DFT results

Task: estimate the HISS result for V_O–2H complex near the interface of m-HfO2(001) on a-SiO2 (defect depth 0.7 Å from interface 1, host m-HfO2) (remark: one site in one model; the passivant doesn't stay bonded at the defect; a nearby site is lower; a lower state of another sort isn't counted; its depth differs with its charge; the same calculation in HSE06 missed its lab check).
Answer: transition level above valence band of monoclinic HfO2 (+4/+2) 2.79 eV